{"compound": "SrAl2S2Se2", "space_group": "Cccm, no. 66", "method": "DFT (LDA)", "hole mass (harmonic mean over directions) [m_e]": 0.724}
{"compound": "BaZn2MgSi2O8", "space_group": "P-3, no. 147", "method": "DFT-r2SCAN", "remark": "doubtful", "hole mass (harmonic mean over directions) [m_e]": 4.039}
{"compound": "MnHfO3", "space_group": "R-3, no. 148", "method": "mBEEF", "remark": "doubtful", "hole mass (harmonic mean over directions) [m_e]": 4.015}
{"compound": "Cd2MgZn3Te6", "space_group": "P1, no. 1", "method": "PBEsol+D3", "hole mass (harmonic mean over directions) [m_e]": 0.216, "energy of mixing from CdZn2Te3 and CdMg2Te3 in the Cc structure [meV/atom]": 4.949}
{"compound": "Cs2MgBrClI2", "space_group": "Immm, no. 71", "method": "DFT (LDA)", "remark": "doubtful", "hole mass (harmonic mean over directions) [m_e]": 0.877}
{"compound": "Ba2CdIn2O6", "space_group": "C2/m, no. 12", "method": "DFT-PBEsol", "remark": "doubtful", "hole mass (harmonic mean over directions) [m_e]": 2.673}
{"compound": "CsScCdCl6", "space_group": "P312, no. 149", "method": "DFT-PBEsol", "remark": "doubtful", "hole mass (harmonic mean over directions) [m_e]": 6.234}
{"compound": "Pb3CdS2Se2", "space_group": "R-3m", "method": "DFT-PBEsol", "hole mass (harmonic mean over directions) [m_e]": 0.340, "shear modulus (Hill average) [GPa]": 24.09, "Young's modulus (Hill average) [GPa]": 63.93, "elastic constant C11 [GPa]": 87.99, "elastic constant C12 [GPa]": 48.63}
{"compound": "SrNiSO6", "space_group": "P312, no. 149", "method": "DFT (LDA)", "hole mass (harmonic mean over directions) [m_e]": 2.373, "shear modulus (Hill average) [GPa]": 68.07, "Young's modulus (Hill average) [GPa]": 176.1, "elastic constant C11 [GPa]": 292.9, "elastic constant C12 [GPa]": 117.4}
{"compound": "In3AlSbP3", "space_group": "Pm", "method": "TASK", "hole mass (harmonic mean over directions) [m_e]": 0.243}
{"compound": "Ba2CuAgO8", "space_group": "P1, no. 1", "method": "DFT-PBEsol", "remark": "doubtful: it relaxed to a cell whose proportions differ from the given one's by over 8%", "hole mass (harmonic mean over directions) [m_e]": 2.671, "shear modulus (Hill average) [GPa]": 16.55, "Young's modulus (Hill average) [GPa]": 44.58, "highest zone-centre vibration of the computed cell [cm⁻¹]": 1197, "energy of mixing from BaCuO4 and BaAgO4 in the P-1 structure [meV/atom]": 4.255, "Poisson's ratio (Hill average)": 0.347}
{"compound": "TlRbHgTe", "space_group": "F-43m, no. 216", "method": "DFT-r2SCAN", "hole mass (harmonic mean over directions) [m_e]": 1.075, "median energy of the optical transitions [eV]": 2.945}
{"compound": "K3TaS2Se2", "space_group": "Fmm2, no. 42", "method": "DFT-PBEsol", "hole mass (harmonic mean over directions) [m_e]": 1.041, "shear modulus (Hill average) [GPa]": 6.79, "Young's modulus (Hill average) [GPa]": 18.03, "Poisson's ratio (Hill average)": 0.327, "longitudinal speed of sound in a polycrystal [km/s]": 2.715}
{"compound": "MgAsSe2Br", "space_group": "C2/m, no. 12", "method": "mTASK", "remark": "doubtful", "hole mass (harmonic mean over directions) [m_e]": 1.004}
{"compound": "Cu2TeBr6", "space_group": "R-3, no. 148", "method": "optPBE-vdW", "remark": "doubtful", "hole mass (harmonic mean over directions) [m_e]": 2.258}
{"compound": "LiIrS2", "space_group": "P63/mmc", "method": "TPSS", "hole mass (harmonic mean over directions) [m_e]": 1.183}